1. ScTaV2O6 (space group No. 146): r²SCAN+U shifted to the HSE06 gap calculated onset–gap separation (E_onset − E_gap) 0.27 eV, optical absorption edge at 10 μm⁻¹ (direct transitions only) 2.74 eV, direct absorption coefficient at 589 nm 0.00 per μm, theoretical maximum power conversion efficiency of a 0.5 μm thick solar cell from direct absorption 8.4 %
2. CeYBr5 (space group No. 11): r²SCAN+rVV10 shifted to the HSE06 gap calculated onset–gap separation (E_onset − E_gap) 0.40 eV, optical absorption edge at 10 μm⁻¹ (direct transitions only) 1.19 eV, direct absorption coefficient at 589 nm 8.2 per μm, theoretical maximum power conversion efficiency of a 0.5 μm thick solar cell from direct absorption 16.7 %
3. Li2SrThSe4 (space group No. 10): r²SCAN+rVV10 shifted to the HSE06 gap calculated onset–gap separation (E_onset − E_gap) 0.78 eV, optical absorption edge at 10 μm⁻¹ (direct transitions only) 3.45 eV, direct absorption coefficient at 589 nm 0.00 per μm, theoretical maximum power conversion efficiency of a 0.5 μm thick solar cell from direct absorption 4.4 %
4. TlGa2UBr8 (space group P2/m): r²SCAN+rVV10 shifted to the HSE06 gap calculated onset–gap separation (E_onset − E_gap) 0.02 eV, optical absorption edge at 10 μm⁻¹ (direct transitions only) 1.11 eV, direct absorption coefficient at 589 nm 7.7 per μm, theoretical maximum power conversion efficiency of a 0.5 μm thick solar cell from direct absorption 26.1 %
5. Sr6N2Te3 (space group I4/mmm): r²SCAN+rVV10 shifted to the HSE06 gap calculated onset–gap separation (E_onset − E_gap) 0.17 eV, optical absorption edge at 10 μm⁻¹ (direct transitions only) 3.08 eV, direct absorption coefficient at 589 nm 2.9 per μm, theoretical maximum power conversion efficiency of a 0.5 μm thick solar cell from direct absorption 23.8 %
6. RbZnInAs2 (space group No. 12): r²SCAN+rVV10 shifted to the HSE06 gap calculated onset–gap separation (E_onset − E_gap) 0.14 eV, optical absorption edge at 10 μm⁻¹ (direct transitions only) 2.34 eV, direct absorption coefficient at 589 nm 8.0 per μm, theoretical maximum power conversion efficiency of a 0.5 μm thick solar cell from direct absorption 28.8 %
7. K2P2S6 (space group No. 71): r²SCAN+rVV10 shifted to the HSE06 gap calculated onset–gap separation (E_onset − E_gap) 0.28 eV, optical absorption edge at 10 μm⁻¹ (direct transitions only) 3.57 eV, direct absorption coefficient at 589 nm 0.00 per μm, theoretical maximum power conversion efficiency of a 0.5 μm thick solar cell from direct absorption 6.0 %
8. Na3PuBr7 (space group No. 8): r²SCAN+rVV10 shifted to the HSE06 gap calculated onset–gap separation (E_onset − E_gap) 0.14 eV, optical absorption edge at 10 μm⁻¹ (direct transitions only) 3.88 eV, direct absorption coefficient at 589 nm 4.0 per μm, theoretical maximum power conversion efficiency of a 0.5 μm thick solar cell from direct absorption 23.3 %
9. CuAsTeSe (space group No. 160): r²SCAN shifted to the HSE06 gap + SOC calculated onset–gap separation (E_onset − E_gap) 0.28 eV, optical absorption edge at 10 μm⁻¹ (direct transitions only) 0.94 eV, direct absorption coefficient at 589 nm 50 per μm, theoretical maximum power conversion efficiency of a 0.5 μm thick solar cell from direct absorption 11.7 %
10. PbSnAt4 (space group No. 10): r²SCAN shifted to the HSE06 gap + SOC calculated onset–gap separation (E_onset − E_gap) 0.10 eV, optical absorption edge at 10 μm⁻¹ (direct transitions only) 1.67 eV, direct absorption coefficient at 589 nm 22 per μm, theoretical maximum power conversion efficiency of a 0.5 μm thick solar cell from direct absorption 25.1 %
11. K2Dy2NpSe6 (space group C2/m): r²SCAN+rVV10 shifted to the HSE06 gap (remark: 4f levels left out) calculated onset–gap separation (E_onset − E_gap) 0.29 eV, optical absorption edge at 10 μm⁻¹ (direct transitions only) 3.14 eV, direct absorption coefficient at 589 nm 0.00 per μm, theoretical maximum power conversion efficiency of a 0.5 μm thick solar cell from direct absorption 8.1 %
12. Ca2MnN3 (space group C2/c): r²SCAN shifted to the HSE06 gap calculated onset–gap separation (E_onset − E_gap) 0.03 eV, optical absorption edge at 10 μm⁻¹ (direct transitions only) 2.18 eV, direct absorption coefficient at 589 nm 6.7 per μm, theoretical maximum power conversion efficiency of a 0.5 μm thick solar cell from direct absorption 25.2 %
13. MnO(SO4) (space group No. 62): r²SCAN+U shifted to the HSE06 gap calculated onset–gap separation (E_onset − E_gap) 0.12 eV, optical absorption edge at 10 μm⁻¹ (direct transitions only) 3.56 eV, direct absorption coefficient at 589 nm 2.2 per μm, theoretical maximum power conversion efficiency of a 0.5 μm thick solar cell from direct absorption 19.4 %
14. Na5AuCl4 (space group No. 139): r²SCAN+rVV10 shifted to the HSE06 gap calculated onset–gap separation (E_onset − E_gap) 1.01 eV, optical absorption edge at 10 μm⁻¹ (direct transitions only) 3.33 eV, direct absorption coefficient at 589 nm 0.00 per μm, theoretical maximum power conversion efficiency of a 0.5 μm thick solar cell from direct absorption 1.4 %
15. C6H4S4 (space group No. 14): r²SCAN+rVV10 shifted to the HSE06 gap calculated onset–gap separation (E_onset − E_gap) 0.23 eV, optical absorption edge at 10 μm⁻¹ (direct transitions only) 3.01 eV, direct absorption coefficient at 589 nm 0.00 per μm, theoretical maximum power conversion efficiency of a 0.5 μm thick solar cell from direct absorption 13.3 %
16. Cs2PbCrBr6 (space group I4/mmm): r²SCAN+U+rVV10 shifted to the HSE06 gap calculated onset–gap separation (E_onset − E_gap) 0.33 eV, optical absorption edge at 10 μm⁻¹ (direct transitions only) 3.59 eV, direct absorption coefficient at 589 nm 7.1 per μm, theoretical maximum power conversion efficiency of a 0.5 μm thick solar cell from direct absorption 19.9 %
17. Cs3NbPoS3 (space group No. 160): r²SCAN shifted to the HSE06 gap + SOC calculated onset–gap separation (E_onset − E_gap) 0.09 eV, optical absorption edge at 10 μm⁻¹ (direct transitions only) 2.73 eV, direct absorption coefficient at 589 nm 0.00 per μm, theoretical maximum power conversion efficiency of a 0.5 μm thick solar cell from direct absorption 11.5 %
18. SrAg2GeSe2S2 (space group No. 5): r²SCAN shifted to the HSE06 gap calculated onset–gap separation (E_onset − E_gap) 1.36 eV, optical absorption edge at 10 μm⁻¹ (direct transitions only) 3.09 eV, direct absorption coefficient at 589 nm 0.45 per μm, theoretical maximum power conversion efficiency of a 0.5 μm thick solar cell from direct absorption 8.7 %
19. KLiPa2Se5 (space group No. 140): r²SCAN+rVV10 shifted to the HSE06 gap calculated onset–gap separation (E_onset − E_gap) 0.00 eV, optical absorption edge at 10 μm⁻¹ (direct transitions only) 0.81 eV, direct absorption coefficient at 589 nm 5.4 per μm, theoretical maximum power conversion efficiency of a 0.5 μm thick solar cell from direct absorption 24.8 %
20. TcO(SO4) (space group No. 15): r²SCAN shifted to the HSE06 gap calculated onset–gap separation (E_onset − E_gap) 0.24 eV, optical absorption edge at 10 μm⁻¹ (direct transitions only) 2.86 eV, direct absorption coefficient at 589 nm 0.86 per μm, theoretical maximum power conversion efficiency of a 0.5 μm thick solar cell from direct absorption 16.6 %
21. Cs4Bi2CuCl12 (space group No. 12): r²SCAN+rVV10 shifted to the HSE06 gap calculated onset–gap separation (E_onset − E_gap) 0.03 eV, optical absorption edge at 10 μm⁻¹ (direct transitions only) 2.02 eV, direct absorption coefficient at 589 nm 13 per μm, theoretical maximum power conversion efficiency of a 0.5 μm thick solar cell from direct absorption 23.2 %
22. C22H10Br2F4 (space group No. 2): r²SCAN+rVV10 shifted to the HSE06 gap calculated onset–gap separation (E_onset − E_gap) 0.00 eV, optical absorption edge at 10 μm⁻¹ (direct transitions only) 3.20 eV, direct absorption coefficient at 589 nm 0.00 per μm, theoretical maximum power conversion efficiency of a 0.5 μm thick solar cell from direct absorption 2.4 %
23. BaCuTeF (space group P4/nmm): r²SCAN shifted to the HSE06 gap calculated onset–gap separation (E_onset − E_gap) 0.70 eV, optical absorption edge at 10 μm⁻¹ (direct transitions only) 3.37 eV, direct absorption coefficient at 589 nm 0.14 per μm, theoretical maximum power conversion efficiency of a 0.5 μm thick solar cell from direct absorption 8.3 %
24. dicalcium cuprate (Ca2CuO3) (space group No. 71): r²SCAN shifted to the HSE06 gap calculated onset–gap separation (E_onset − E_gap) 0.38 eV, optical absorption edge at 10 μm⁻¹ (direct transitions only) 3.68 eV, direct absorption coefficient at 589 nm 0.00 per μm, theoretical maximum power conversion efficiency of a 0.5 μm thick solar cell from direct absorption 0.6 %
25. AgHgSbSe2 (space group No. 11): r²SCAN+rVV10 shifted to the HSE06 gap calculated onset–gap separation (E_onset − E_gap) 0.34 eV, optical absorption edge at 10 μm⁻¹ (direct transitions only) 1.05 eV, direct absorption coefficient at 589 nm 34 per μm, theoretical maximum power conversion efficiency of a 0.5 μm thick solar cell from direct absorption 8.9 %
26. SrCaFe2As2F2 (space group No. 99): r²SCAN shifted to the HSE06 gap calculated onset–gap separation (E_onset − E_gap) 0.00 eV, optical absorption edge at 10 μm⁻¹ (direct transitions only) 1.67 eV, direct absorption coefficient at 589 nm 7.5 per μm, theoretical maximum power conversion efficiency of a 0.5 μm thick solar cell from direct absorption 32.5 %
27. Tl3BiPa2O9 (space group No. 164): r²SCAN shifted to the HSE06 gap calculated onset–gap separation (E_onset − E_gap) 0.01 eV, optical absorption edge at 10 μm⁻¹ (direct transitions only) 3.76 eV, direct absorption coefficient at 589 nm 0.00 per μm, theoretical maximum power conversion efficiency of a 0.5 μm thick solar cell from direct absorption 19.8 %
28. Mg2BiBr (space group No. 63): r²SCAN+rVV10 shifted to the HSE06 gap calculated onset–gap separation (E_onset − E_gap) 0.07 eV, optical absorption edge at 10 μm⁻¹ (direct transitions only) 2.54 eV, direct absorption coefficient at 589 nm 2.5 per μm, theoretical maximum power conversion efficiency of a 0.5 μm thick solar cell from direct absorption 25.0 %
29. MgRhF6 (space group No. 12): r²SCAN+rVV10 shifted to the HSE06 gap calculated onset–gap separation (E_onset − E_gap) 0.00 eV, optical absorption edge at 10 μm⁻¹ (direct transitions only) 2.20 eV, direct absorption coefficient at 589 nm 0.00 per μm, theoretical maximum power conversion efficiency of a 0.5 μm thick solar cell from direct absorption 11.4 %
30. MgAl2Te4 (space group No. 121): r²SCAN+rVV10 shifted to the HSE06 gap calculated onset–gap separation (E_onset − E_gap) 0.16 eV, optical absorption edge at 10 μm⁻¹ (direct transitions only) 3.43 eV, direct absorption coefficient at 589 nm 0.00 per μm, theoretical maximum power conversion efficiency of a 0.5 μm thick solar cell from direct absorption 13.1 %
31. Ag2TeBr6 (space group No. 148): r²SCAN shifted to the HSE06 gap + SOC calculated onset–gap separation (E_onset − E_gap) 0.12 eV, optical absorption edge at 10 μm⁻¹ (direct transitions only) 2.73 eV, direct absorption coefficient at 589 nm 0.00 per μm, theoretical maximum power conversion efficiency of a 0.5 μm thick solar cell from direct absorption 8.6 %
32. PbTiO3 (space group R-3c): r²SCAN shifted to the HSE06 gap calculated onset–gap separation (E_onset − E_gap) 0.63 eV, optical absorption edge at 10 μm⁻¹ (direct transitions only) 3.87 eV, direct absorption coefficient at 589 nm 0.00 per μm, theoretical maximum power conversion efficiency of a 0.5 μm thick solar cell from direct absorption 2.5 %